Computed values

[HSE06] In1 Sc1 Zr1 (P63/mmc, #194): frequency of the lowest Γ-point optical mode (negative values denote imaginary frequencies) = -111.2 1/cm
[HISS] Fe2 Ta1 Zr1 (P4/mmm, #123), on the lattice of ZrTaRu2: theoretical energy band gap = 0.00 eV